| Compound | Symmetry | System | Theory | Remark | Result |
|---|---|---|---|---|---|
| thermal ALD of CoSi2 on Si-terminated CoSi2(111) from Co(CO)3(NO), then Si2H6 | - | doses: 10 Pa for 2 s then 100 Pa for 10 s, with 5 s purges | a mean-field microkinetic model on optB88-vdW//rev-vdW-DF2 (worse than guessing on published processes) | this model missed its lab check; the model has no sink for the precursor's carbon, so any that stays limits growth; saturation is unsure, as dense layers rebuild the surface; no growth of CoSi2, with solid Si3N4 favoured; that may be false, as this functional puts deposition too far uphill | net areal density of Si atoms added per cycle at 200 °C 0.0075 atoms/nm²; net areal density of Co atoms added per cycle at 300 °C 0.00 atoms/nm²; net areal density of Si atoms added per cycle at 300 °C 0.00 atoms/nm² |
| diamond cubic Si | Fd-3m, #227 | C(i)–Ge(Si) center, spin magnetic moments of 1 and 0 μB in charge states +1 and 0, respectively | r2SCAN meta-GGA | such values missed their lab check | 0 K emission peak width (FWHM) for capture of a CBM electron by the +1 charge state 0.12 eV |
| Ni3Si | Pm-3m, #221 | interstitial Li diffusion | r2SCAN meta-GGA | - | QTAIM charge of Li in the ground-state configuration 0.77 e; μ(Li) in the lowest-energy state 0 μ_B; ΔV_rel (ground state) 13.8 Å³; d_min(Li-Ni) in the lowest-energy configuration 1.88 angstrom; d_min(Li-Si) in the lowest-energy configuration 2.15 angstrom |
| Aurivillius-phase SrBi2Ta2O9 | Cmc21 | As on Ta's site, in the growth that favours it most, with chemical potentials relative to the elements of -0.15 eV for As and -5.87 eV for Ta | r2SCAN with HSE06 band edges | not checked against measurements | formation energy at the VBM for charge state 0 1.28 eV; formation energy at the VBM for charge state -1 4.91 eV; formation energy at the VBM for charge state -2 7.53 eV; formation energy for EF in the middle of the band gap 1.28 eV |
| a 2-atom Pd cluster on bare rutile TiO2(110) | - | lowest form found, unreacted with the surface | r2SCAN+rVV10 | this method missed its lab check; depends on the slab's thickness | energy gain per atom on clustering of isolated adatoms (positive if clustering is favorable) 0.37 eV; adatom detachment energy (one atom, final state an isolated adatom) 0.73 eV; mean adsorption energy per atom relative to free atoms (positive = exothermic) 2.37 eV |
| HfSiO4 | I41/amd, #141 | La(Hf)–F(O) center, charge-state-specific ground-state geometry | DD-r2SCAN | not checked against measurements | algebraically smallest eigenvalue of Pij, the elastic dipole tensor, in the 0 charge state (positive if the crystal expands) 24.9 eV; intermediate principal elastic dipole component, charge 0 (sign convention: positive = expansive) 26.8 eV; largest eigenvalue of the defect force-dipole tensor at charge 0 (positive when the defect expands the lattice) 29.6 eV |
| clean Ta(110) surface | - | O atom (bonded to C, and to 3 Ta of the surface) of intact adsorbed HCOOH, at a coverage of 0.81/nm² | RPBE ΔSCF on r2SCAN+rVV10 geometries | - | EB(O 1s) (EF = 0, calibrated to one experimental line) 532.19 eV |
| V_O near the a-La2O3/a-HfO2 interface | - | 5.7 Å into a-La2O3 from interface 1, 4 La neighbors, EF = E_VBM(a-La2O3), O2 molecule reference | HSE06 hybrid DFT | one site in one model; a lower electronic state wasn't relaxed; not checked against measurements | defect formation energy in charge state 0 6.23 eV |